DFT results

crystal  system  theory  remark  result
polar o-Hf₀.₅Zr₀.₅O₂ with 18.8% of the cations replaced by Sb and 4.69% of the O sites left vacant as compensation  fully relaxed, one Hf₁₃Zr₁₃Sb₆O₆₁ special quasirandom structure (SQS), single-domain, x_1 along the long axis and x_3 along P, with P referenced to fluorite  DFT-LDA  not checked against measurements  C11 309 GPa; C22 310 GPa; C33 315 GPa; C23 117 GPa; C13 101 GPa; C12 123 GPa
w-GaN:B with B at 16.7% of cation sites  (0001) thin film under -1% biaxial strain, one quasirandom Ga₄₀B₈N₄₈ supercell, monodomain state  r2SCAN+rVV10  not checked against measurements  C11 429 GPa; C12 161 GPa; C13 107 GPa; C33 423 GPa; C44 108 GPa
polar o-ZrO₂ with 6.25% of the cations replaced by Al and 1.56% of the O sites left vacant as compensation  (111) film with ε_xx = ε_yy = -1% in the film plane, one quasirandom Zr₃₀Al₂O₆₃ supercell, monodomain, index 1 for the long axis, index 3 for the polarization direction relative to fluorite  r2SCAN meta-GGA  not checked against measurements; the polar phase is strongly distorted  C11 318 GPa; C22 391 GPa; C33 398 GPa; C23 134 GPa; C13 109 GPa; C12 133 GPa
wurtzite AlN co-doped with Mg (16.7% of cation sites) and Sn (16.7% of cation sites)  zero stress, one Al₃₂Mg₈Sn₈N₄₈ special quasirandom structure (SQS), single-domain  DFT-LDA  not checked against measurements  C11 322 GPa; C12 128 GPa; C13 104 GPa; C33 302 GPa; C44 91 GPa
orthorhombic Pca2_1 ZrO₂ with Al and Gd on 3.12% and 3.12% of the cation sites and compensating V_O on 1.56% of the O sites  fully relaxed, one Zr₃₀AlGdO₆₃ special quasirandom structure (SQS), single-domain, x_1 along the long axis and x_3 along P, with P referenced to fluorite  HSE06 hybrid DFT  not checked against measurements  C11 302 GPa; C22 386 GPa; C33 386 GPa; C23 129 GPa; C13 89 GPa; C12 120 GPa
Pca2₁ HfO₂  coherently strained (111) film, -2% biaxial, single ferroelectric domain, 1-axis long, 3-axis parallel to the fluorite-referenced polarization  r2SCAN meta-GGA  not checked against measurements  C11 448 GPa; C22 436 GPa; C33 419 GPa; C23 146 GPa; C13 139 GPa; C12 182 GPa
wurtzite GaN co-doped with Li (2.08% of cation sites) and Hf (4.17% of cation sites)  zero stress, one Ga₄₅Hf₂LiN₄₈ special quasirandom structure (SQS), single-domain  DFT (PBEsol)  not checked against measurements  C11 323 GPa; C12 126 GPa; C13 97 GPa; C33 344 GPa; C44 85 GPa
wurtzite Ga0.75Sc0.25N with Al on 16.7% of the cation sites  stress-free, one quasi-random Ga28Sc12Al8N48 cell, single domain  DFT-LDA  not checked against measurements  C11 308 GPa; C12 149 GPa; C13 127 GPa; C33 262 GPa; C44 83 GPa